| formula | space group | system | theory | remark | result |
|---|---|---|---|---|---|
| HfTi2Si3O12 | P1 | - | MACE-MPA-0 (machine-learned potential) | - | aggregate shear-wave velocity VS 2.542 km s⁻¹; θD^el 324.4 K |
| rutile CrO2(100) | - | 11.0 Å film | PBEsol | - | vacuum work function 6.0 eV |
| Hf2Zr2CN3 | R3m | selenium substituting for nitrogen (next to 3 Hf and 3 Zr), 1 in 12 | PBE | - | average DOS within approximately ±0.4 eV of the Fermi level 0.288 states/eV per atom |
| GeSi5N8 | I-4 | gallium substituting for silicon (site 2 of 2), 1 in 10 | r²SCAN | doubtful: it includes the strain energy of another functional's geometry | substitution energy 3.3 eV |